Calculated properties

When a near-interface Ge dangling-bond defect in GeO$_{2}$/Ge(001) (three Ge neighbors) after substitution of B for the undercoordinated atom (0.8 angstroms inside the germanium from interface 1) is calculated with hybrid DFT (HSE06) (remark: one site in one model; shallow levels aren't counted), the energetically favored charge state with E$_{F}$ at the VBM of germanium is 0.00 e and the equilibrium charge state at E$_{F}$ = E$_{C}$ in Ge is -1 e.